## low cristobalite (SiO2), (100)-oriented surface, thickness t = 7.6 Å
HSE06@PBE results
ionization potential: 9.40 eV
experimental value: SiO2 (amorphous): ionisation energy 9.4 eV

## trigonal NbMo2 (space group No. 164), (0001)-oriented surface, thickness t = 5.6 Å
PBE results
near-Fermi-level density of states (DOS, window half-width ≈ 0.2 eV): 1.264 states/eV per atom

## trigonal ordered WS1.75Te0.25 (space group No. 156), Cl-on-S substitution (site 2 of 7), site fraction 1/21
vdW-DF2 results
calculated HOMO-LUMO energy gap ΔEHL: 0.000 eV

## monoclinic TiTaAl2 (space group No. 10), Sn-on-Al substitution (next to 6 Al, 2 Ta and 4 Ti), site fraction 1/18
r2SCAN results
substitutional energy: 0.31 eV

## monoclinic ordered In0.2Ga0.4Al0.4Sb (space group No. 8), neutral Sb antisite on the Ga site (site 1 of 2), 30 atoms per supercell, pure elements as reference
PBEsol results
remark: doubtful
formation enthalpy: 1.59 eV

## ScAlN2 (space group P3m1), (11-20) surface, 10.0 Å film
r²SCAN+rVV10 results
calculated minimum direct band gap: 2.618 eV

## 1T-SnSe2 (space group No. 164), 2D sheet, 4L
MACE-MPA-0+D3(BJ) (machine-learned potential) results
cleavage energy Ecl: 0.39 J/m^2

## tetragonal Co2ZrSi2 (space group No. 139), (100)-oriented surface, thickness t = 7.4 Å
WC results
remark: doubtful: it includes the strain energy of another functional's geometry
surface energy γ: 2.99 J/m^2

## orthorhombic LiSnSb (space group No. 36)
PBEsol results
near-Fermi-level density of states (DOS, window half-width ≈ 0.2 eV): 0.297 states/eV per atom

## trigonal CdHgZnTe3 (space group No. 156)
MACE-MPA-0 (machine-learned potential) results
elastic constant C44: 12.02 GPa
Poisson's ratio (Hill): 0.329
vL (polycrystal): 3.028 km s⁻¹
polycrystalline shear wave velocity: 1.530 km s⁻¹
Debye temperature from elastic constants: 156.9 K

## B2 KCl (space group No. 221), (110)-oriented surface, thickness t = 15.9 Å
r²SCAN+D4 results
remark: doubtful: it includes the strain energy of another functional's geometry
surface energy γ: 0.28 J/m^2
experimental value: KCl (Fm-3m): mean surface energy 0.11 J/m² (298 K)

## In2GaSb3Te9, 2D sheet
PBE0@PBE results
remark: doubtful
ionization potential: 5.21 eV

## monoclinic ordered Ga0.75Al0.25N (space group No. 6)
GFN1-xTB (tight binding) results
bulk elastic modulus: 97 GPa

## KAu4Sn2 (space group I4/mcm)
PBE results
near-Fermi-level density of states (DOS, window half-width ≈ 0.4 eV): 0.337 states/eV per atom

## tetragonal ZnSnSb2 (space group No. 122), (110)-oriented surface, thickness t = 6.7 Å
HSEsol results
conduction band minimum below the vacuum level: 4.74 eV

## rhombohedral ordered Sn0.5Ge0.25Si0.25 (space group No. 166)
GFN1-xTB (tight binding) results
G_Hill: 17.38 GPa
E_Hill: 46.84 GPa
elastic constant C11: 68.34 GPa
elastic constant C12: 36.00 GPa
elastic constant C13: 39.19 GPa
elastic constant C33: 103.7 GPa

## trigonal ordered Hf0.5Zr0.5S1.5Se0.5 (space group No. 156), neutral interstitial Se, 24 atoms per supercell, pure elements as reference
r²SCAN+rVV10 results
remark: doubtful: it includes the strain energy of another functional's geometry
formation enthalpy: 2.35 eV

## rhombohedral ordered Mg0.8Zn0.2O (space group No. 166), neutral Mg antisite on the Zn site, supercell of 40 atoms
PBE+D3(BJ) results
calculated widest band gap in the vicinity of the Fermi level: 3.539 eV
calculated HOMO-LUMO energy gap ΔEHL: 3.539 eV

## orthorhombic ordered W0.75Mo0.25O3 (space group No. 25)
PBE results
cell parameter a: 5.342 Å
lattice parameter b: 10.69 Å
lattice parameter c: 4.031 Å

## tetragonal ThCo2Si2 (space group No. 139)
PBEsol results
polycrystalline shear wave velocity: 3.068 km s⁻¹
Debye temperature from elastic constants: 410.6 K

## Ni2InSb (space group Pmn21), (010) surface, 6.1 Å film
vdW-DF results
near-Fermi-level density of states (DOS, window half-width ≈ 0.2 eV): 0.942 states/eV per atom

## ScInAl2N4 (space group I-4), neutral N vacancy, 32-atom cell
LDA results
remark: doubtful
net spin magnetization integrated over the cell: 0.478 μB
largest local magnetic moment (spin contribution): 0.145 μB

## MnP-type NiGe, (001)-oriented surface, thickness t = 11.5 Å
LDA results
near-Fermi-level density of states (DOS, window half-width ≈ 0.2 eV): 0.456 states/eV per atom

## tetragonal ordered AlAs0.5P0.5 (space group No. 115), neutral As vacancy defect, 32 atoms per supercell, pure elements as reference
PBE results
formation enthalpy: 3.77 eV

## orthorhombic Mn2Co (space group No. 69), (001)-oriented surface, thickness t = 12.0 Å
PBEsol results
magnetization M: 1.63 μB/atom

## Co (space group Fm-3m)
LDA results
cell parameter a: 3.427 Å
experimental value: a = 3.544 Å (fcc, high-temperature phase)

## tetragonal AuSn2 (space group No. 139), (001)-oriented surface, thickness t = 6.5 Å
rev-vdW-DF2 results
surface energy γ: 0.36 J/m^2

## orthorhombic Y4InN5 (space group No. 71), (010)-oriented surface, thickness t = 4.8 Å
PBEsol results
calculated minimum direct band gap: 1.137 eV

## orthorhombic TaWMoP3 (space group No. 38), neutral P vacancy defect (next to 2 Mo and 4 Ta), supercell of 30 atoms
LDA results
near-Fermi-level density of states (DOS, window half-width ≈ 0.4 eV): 0.455 states/eV per atom

## monoclinic ordered Na0.5Li0.5ScF4 (space group No. 10)
PBE results
remark: doubtful
directional harmonic mean hole mass ⟨1/mh*⟩⁻¹: 2.797 mₑ

## monoclinic ordered TiSi0.875Ge0.125 (space group No. 12), neutral Ti vacancy defect (site 3 of 3), supercell of 32 atoms
PBEsol results
near-Fermi-level density of states (DOS, window half-width ≈ 0.4 eV): 0.634 states/eV per atom

## Co2Ag (space group P-3m1), Au substituting for Co, 25% Au
LDA results
near-Fermi-level density of states (DOS, window half-width ≈ 0.4 eV): 1.030 states/eV per atom
spin polarization near the Fermi level: -67.93 %
net spin magnetization integrated over the cell: 5.057 μB
largest local magnetic moment (spin contribution): 1.744 μB